CdZnSe2 (R3m), under biaxial strain of +2% in the (0001) plane, other dimensions fixed by LDA → lowest optical phonon at the zone centre (negative if imaginary) 44.82 cm⁻¹
Li9Sn4 (P63/mmc) by MACE-MPA-0 (machine-learned potential) → lowest optical phonon at the zone centre (negative if imaginary) 22.94 cm⁻¹
PbTi2SiO8 (P3m1) by SevenNet-0 (machine-learned potential) → lowest optical phonon at the zone centre (negative if imaginary) -125.1 cm⁻¹
Cd2SeS (P-4m2), under biaxial strain of +1.5% in the (001) plane, other dimensions fixed by SevenNet-0 (machine-learned potential) → lowest optical phonon at the zone centre (negative if imaginary) 51.58 cm⁻¹
Cd3Be2S5 (R3m) by PET-OMat-S (machine-learned potential) → lowest optical phonon at the zone centre (negative if imaginary) 32.82 cm⁻¹
HfTaSi2 (Pmmm) by MACE-MPA-0 (machine-learned potential) → lowest optical phonon at the zone centre (negative if imaginary) -92.29 cm⁻¹
Cd3Hg3Zn2Se8 (Cmm2) by r2SCAN → lowest optical phonon at the zone centre (negative if imaginary) 18.35 cm⁻¹
Cu2ZnTiS4 (I-42m) by PBEsol → lowest optical phonon at the zone centre (negative if imaginary) 69.77 cm⁻¹
CuVS2 (P-3m1) by MACE-MPA-0 (machine-learned potential) (remark: not the ground state) → lowest optical phonon at the zone centre (negative if imaginary) 26.06 cm⁻¹
Ta2W3 (C2/m) by MACE-MPA-0 (machine-learned potential) → lowest optical phonon at the zone centre (negative if imaginary) 119.2 cm⁻¹
MnZnO2 (I41/amd) by MACE-MPA-0 (machine-learned potential) → lowest optical phonon at the zone centre (negative if imaginary) 131.0 cm⁻¹
Ni3ZnSi (Pm-3m) by SevenNet-0 (machine-learned potential) → lowest optical phonon at the zone centre (negative if imaginary) -171.7 cm⁻¹